First-principles data

We ran r²SCAN+rVV10 on CoF3 [Fd-3m, no. 227] and found that its formation energy is -2.13 eV per atom. In experiments on CoF3 (R-3c), the formation enthalpy is -187 kcal/mol, or -2.03 eV/atom (single crystal, 298 K).